Task: estimate the r2SCAN with semicore states result for an In atom (bonded to 5 O at 2.04 to 2.23 Å) (the higher in coupling of 2 such) in In-Zn-O in the amorphous phase (In:Zn at. ratio 5:1) (quenched sample no. 5, free of defects) (remark: such values missed their lab check, which had only other elements; a learned potential made the glass).
Answer: quadrupole coupling constant C_Q of ¹¹⁵In 142 MHz

Q: What does LAK on r2SCAN geometries give for an In atom (bonded to 6 O at 2.09 to 2.38 Å) in In-Zn-O in the amorphous phase (In:Zn at. ratio 1:2) (quenched sample no. 4, free of defects) (remark: such values missed their lab check, which had only other elements; a learned potential made the glass)?
A: The quadrupole coupling constant C_Q of ¹¹⁵In is 213 MHz.

Q: What does HSE06 on r2SCAN geometries give for an In atom (bonded to 5 O and 1 H; to 5 O without the defect; 1.96 Å from the defect) at an O vacancy holding one H (charge +1; as H on metal; the missing O was bonded to 3 In and 1 Ga; nearest metals Ga at 2.0 Å, In at 2.1 Å, In at 2.2 Å, In at 2.4 Å and In at 3.6 Å) in In-Ga-O in the amorphous phase (In:Ga at. ratio 3:1) (remark: such values missed their lab check, which had only other elements; a learned potential made the glass; the sign means little, as η is near 1)?
A: The quadrupole coupling constant C_Q of ¹¹⁵In is 227 MHz.

Q: What does LAK on r2SCAN geometries give for an In atom (bonded to 6 O; 3.45 Å from the defect) at interstitial H (charge -1; as H on metal; nearest metals In at 1.7 Å, In at 3.1 Å, In at 3.1 Å, In at 3.2 Å and In at 3.5 Å) in In2O3 in the amorphous state (remark: such values missed their lab check, which had only other elements; a learned potential made the glass; usually not the lowest form at this charge; includes a lasting rearrangement of the glass; the sign means little, as η is near 1)?
A: The quadrupole coupling constant C_Q of ¹¹⁵In is 124 MHz.